DFT results

| formula | space group | case | functional | remark | result |
|---|---|---|---|---|---|
| O/RuAl(110) with 12.0 O atoms nm⁻² adsorbed on the originally clean surface | - | removal of one surface atom as Ru(g), surface area of 1.00 nm² per cell | RPBE//r2SCAN+rVV10 | not checked against measurements; a rebuilt layer, which a real surface needn't reach; an upper bound; r2SCAN+rVV10's magnetism here may be an artefact; this coverage is unstable against its neighbours, or a lower structure was missed | removal energy of the most easily removed site found, with surface species providing any ligands 6.37 eV |
| benzene adsorbed on a free monolayer of MoS2 | - | associative (non-dissociative) adsorption at 0.72 nm⁻² | r2SCAN+rVV10 | - | adsorbate charge state from Bader charge analysis (net charge, electron gain negative) 0.04 e; adsorption-induced change in vacuum level, ΔE_vac -0.14 eV |
| amorphous HfO2 with 6.7×10¹⁴ OH/cm² | - | tetrakis(dimethylamido)hafnium adsorbed on a full inhibitor layer of ethanol (bound by EtOH + OH* → C2H5O* + H2O; 5.9 per nm²), A = 1.19 nm² per cell | r2SCAN+rVV10 | not checked against measurements; one patch of a glass that a learned potential made | E_ads of the molecule (negative = bound) -0.84 eV |
| Si2N2O | Cmc21 | P on Si's site next to interstitial H, charge +1, spin 1/2, about C1 symmetry, nucleus: Si with 1 O at 1.61 Å and 3 N at 1.71 to 1.78 Å, 2.88 Å from the atom with the most spin | HSE06 | this charge is never the stable one; the isotropic part lacks core polarization | ²⁹Si HFC A_xx (principal value of smallest magnitude) -0.88 MHz; median-magnitude eigenvalue of A(²⁹Si) -0.95 MHz; largest-magnitude principal component of A(²⁹Si) -2.46 MHz |